formula; case; functional; remark; result
clean TiN(100); "reaction Hthd → thd* + H* (by O-H scission, with the H going to the surface's N; Hthd = 2,2,6,6-tetramethyl-3,5-heptanedione (enol)), supercell area 1.78 nm², p_gas = 10 Pa"; transition-state theory on r2SCAN+rVV10; "this method missed its lab check on sticking probabilities; a structure isn't fully relaxed; the path was followed in a higher electronic state; the product can fall back, so it assumes a further step that takes 1 s"; "log10 of the site-normalized net reaction rate in s⁻¹ at 150 °C, with competing channels neglected -2.8; log10 of the site-normalized net reaction rate in s⁻¹ at 250 °C, with competing channels neglected -2.0; log10 of the site-normalized net reaction rate in s⁻¹ at 350 °C, with competing channels neglected -1.4; log10 of the site-normalized net reaction rate in s⁻¹ at 450 °C, with competing channels neglected -1.1"
amorphous SiO2 with 4.1 OH per nm²; "reaction O-H* + Ru(EtCp)2 → O-Ru(EtCp)* + EtCpH (Ru(EtCp)2 = bis(ethylcyclopentadienyl)ruthenium) at a full inhibitor layer of trimethoxy(phenyl)silane (bound by SiPh(OMe)3 + H* → SiC8H11O2* + CH4O; 2.1 per nm²), less one molecule per cell,, 1.45 nm² cell, gas at 10 Pa"; transition-state theory on HSE06-D3(BJ)//r2SCAN+rVV10; "not checked against measurements; one patch of a glass that a learned potential made; the product can fall back, so it assumes a further step that takes 1 s; the reference layer relaxed to a lower form; the slab has a lower form; with estimated vibrations"; "log10 of the site-normalized net reaction rate in s⁻¹ at 150 °C, with competing channels neglected -20.9; log10 of the site-normalized net reaction rate in s⁻¹ at 250 °C, with competing channels neglected -18.7; log10 of the site-normalized net reaction rate in s⁻¹ at 350 °C, with competing channels neglected -15.6"
clean Ru(10-10); reaction aniline → C6H6N* + H* (by C-H scission), supercell area 0.92 nm², p_gas = 10 Pa; transition-state theory on optB88-vdW//r2SCAN+rVV10; "r2SCAN+rVV10 missed its lab check on sticking probabilities; assumes that the H is carried off; its electronic state is in doubt; r2SCAN+rVV10's magnetism here may be an artefact"; "log10 of the site-normalized net reaction rate in s⁻¹ at 150 °C, with competing channels neglected 4.4; log10 of the site-normalized net reaction rate in s⁻¹ at 250 °C, with competing channels neglected 4.4; log10 of the site-normalized net reaction rate in s⁻¹ at 350 °C, with competing channels neglected 4.3; log10 of the site-normalized net reaction rate in s⁻¹ at 450 °C, with competing channels neglected 4.3"
clean W(110); "reaction [C5H7O2]* + WCl5 → Cl* + [C5H7O2]WCl4* at a full inhibitor layer of acetylacetone (enol) (bound by Hacac → C5H7O2* + ½ H2; 2.7 per nm²), supercell area 1.48 nm², p_gas = 10 Pa"; transition-state theory on r2SCAN+rVV10; "not checked against measurements; from a constrained structure, not a true saddle; the adsorbed precursor is ionized, so this holds only at about one per cell; the product can fall back, so it assumes a further step that takes 1 s; the top may be a constrained point on the way into the layer; with estimated vibrations"; "log10 of the site-normalized net reaction rate in s⁻¹ at 250 °C, with competing channels neglected -5.5; log10 of the site-normalized net reaction rate in s⁻¹ at 400 °C, with competing channels neglected -7.4; log10 of the site-normalized net reaction rate in s⁻¹ at 550 °C, with competing channels neglected -8.5"
amorphous Si3N4 with surface densities of 4.3 NH2 and 4.3 NH per nm²; reaction N-H* + SiMe2(nBu)(NMe2) → N-SiMe2(nBu)* + HNMe2 (SiMe2(nBu)(NMe2) = butyl(dimethylamino)dimethylsilane), supercell area 2.33 nm², p_gas = 10 Pa; transition-state theory on HSE06-D3(BJ)//r2SCAN+rVV10; "r2SCAN+rVV10 missed its lab check on sticking probabilities; its edge-sharing tetrahedra may be unusually reactive; one patch of a glass that a learned potential made; the slab has a lower form"; "log10 of the site-normalized net reaction rate in s⁻¹ at 150 °C, with competing channels neglected -10.0; log10 of the site-normalized net reaction rate in s⁻¹ at 250 °C, with competing channels neglected -8.8; log10 of the site-normalized net reaction rate in s⁻¹ at 350 °C, with competing channels neglected -8.0; log10 of the site-normalized net reaction rate in s⁻¹ at 450 °C, with competing channels neglected -7.4"